DFT results

NiSe3SnZr (Cmcm) was studied in r²SCAN+rVV10, where its mean atoms-in-molecules (AIM) basin volume for Ni equals 12.7 Å^3, its mean atoms-in-molecules (AIM) basin volume for Zr equals 13.3 Å^3, its mean atoms-in-molecules (AIM) basin volume for Sn equals 24.8 Å^3 and its mean atoms-in-molecules (AIM) basin volume for Se equals 27.2 Å^3.
Cu7Y3Zn2 (R-3m) was studied in r2SCAN, where its mean atoms-in-molecules (AIM) basin volume for Y equals 15.7 Å^3, its mean atoms-in-molecules (AIM) basin volume for Cu equals 16.4 Å^3 and its mean atoms-in-molecules (AIM) basin volume for Zn equals 15.0 Å^3.
Within r²SCAN+U, Mn2ScO5 (Pbam) is found to have a mean atoms-in-molecules (AIM) basin volume for Mn of 7.4 Å^3, a mean atoms-in-molecules (AIM) basin volume for Sc of 8.8 Å^3 and a mean atoms-in-molecules (AIM) basin volume for O of 11.6 Å^3.
Cr3FeO8Zn2 (R-3m) was studied in r²SCAN+U, where its mean atoms-in-molecules (AIM) basin volume for Zn equals 10.7 Å^3, its mean atoms-in-molecules (AIM) basin volume for Fe equals 7.4 Å^3, its mean atoms-in-molecules (AIM) basin volume for Cr equals 7.6 Å^3 and its mean atoms-in-molecules (AIM) basin volume for O equals 11.8 Å^3.